## WRhPt in No. 107, (100) slab, 4.1 Å thick layer
PBEsol results
surface energy per unit area: 2.95 J m⁻²

## SrIn$_2$Bi in No. 59, (100) slab, 9.7 Å thick layer
HSE06 results
remark: doubtful: it includes the strain energy of another functional's geometry
surface energy per unit area: 0.39 J m⁻²

## tetragonal caesium perrhenate in No. 141, (001) slab, 7.3 Å thick layer
LDA results
surface energy per unit area: 0.22 J m⁻²

## CsVCl$_6$ in No. 216, (110) slab, 17.7 Å thick layer
r2SCAN results
surface energy per unit area: 0.06 J m⁻²

## ScAsSe in Pnma, (001) surface, 13.6 Å film
PET-OMAD-S (machine-learned potential) results
surface energy per unit area: 0.87 J m⁻²

## BaGa$_2$Ge$_2$ in No. 164, (11$\bar{2}$0) slab, 10.8 Å thick layer
TM results
remark: doubtful: it includes the strain energy of another functional's geometry
surface energy per unit area: 0.58 J m⁻²

## YNbSi in No. 129, (100) slab, 11.9 Å thick layer
r2SCAN results
surface energy per unit area: 1.86 J m⁻²

## TaRhNiZn in No. 119, (100) slab, 7.7 Å thick layer
PET-OMat-S (machine-learned potential) results
surface energy per unit area: 2.09 J m⁻²

## lutetium oxyselenide (Lu$_2$O$_2$Se) in No. 164, (11$\bar{2}$0) slab, 7.4 Å thick layer
r2SCAN results
surface energy per unit area: 1.23 J m⁻²

## TiNiSi-type MnNiGe, (010) slab, 7.3 Å thick layer
PET-OMat-S (machine-learned potential) results
surface energy per unit area: 1.68 J m⁻²

## Fe$_7$GaAl$_4$ in No. 164, (10$\bar{1}$0) slab, 10.5 Å thick layer
mBEEF results
remark: doubtful: it includes the strain energy of another functional's geometry
surface energy per unit area: 2.19 J m⁻²

## LaZnAsN in No. 160, (11$\bar{2}$0) slab, 5.9 Å thick layer
r2SCAN results
surface energy per unit area: 0.84 J m⁻²

## Fe5Co3 in I4/mmm, (100) surface, 7.9 Å film
r2SCAN results
surface energy per unit area: 2.70 J m⁻²

## PdCu$_3$ in No. 139, (100) slab, 3.7 Å thick layer
HSE06 results
remark: doubtful: it includes the strain energy of another functional's geometry
surface energy per unit area: 1.48 J m⁻²

## ordered K$_{0.5}$Li$_{0.5}$CuCl$_2$ in No. 23, (001) slab, 12.0 Å thick layer
SevenNet-l3i5+D3(BJ) (machine-learned potential) results
surface energy per unit area: 0.24 J m⁻²

## Pd3AgCu2 in P-3m1, (10-10) surface, 7.1 Å film
r2SCAN results
surface energy per unit area: 1.64 J m⁻²

## magnesium carbodiimide (MgCN$_2$) in No. 166, (11$\bar{2}$0) slab, 6.5 Å thick layer
r2SCAN results
surface energy per unit area: 0.76 J m⁻²

## SrCuGe in No. 187, (11$\bar{2}$0) slab, 12.5 Å thick layer
PBEsol results
surface energy per unit area: 1.00 J m⁻²

## Ta2NbWC4 in P4mm, (110) surface, 6.6 Å film
r2SCAN results
surface energy per unit area: 1.55 J m⁻²

## tricopper silicide (Cu$_3$Si) in No. 194, (0001) slab, 8.1 Å thick layer
SevenNet-0 (machine-learned potential) results
surface energy per unit area: 0.92 J m⁻²

## CaZnAs in No. 12, (010) slab, 6.3 Å thick layer
r2SCAN results
surface energy per unit area: 0.70 J m⁻²

## YScRhPt in No. 99, (110) slab, 11.7 Å thick layer
r2SCAN+SOC results
surface energy per unit area: 1.28 J m⁻²

## RuIr in No. 141, (110) slab, 6.7 Å thick layer
LDA results
remark: doubtful: it includes the strain energy of another functional's geometry
surface energy per unit area: 3.83 J m⁻²

## V$_7$Ru$_5$ in No. 65, (010) slab, 6.3 Å thick layer
HSE06 results
remark: doubtful: it includes the strain energy of another functional's geometry
surface energy per unit area: 2.74 J m⁻²